Heusler Ru₂VGa was studied in r2SCAN, where its DOS(E_F)/(mean DOS on the emptier side) equals 0.23 and its emptier-side mean DOS ⟨N(E)⟩ equals 0.57 per eV per atom.

BaCu₄As₂ in R3̄m was studied in r2SCAN, where its DOS(E_F)/(mean DOS on the emptier side) equals 1.14 and its emptier-side mean DOS ⟨N(E)⟩ equals 0.19 per eV per atom.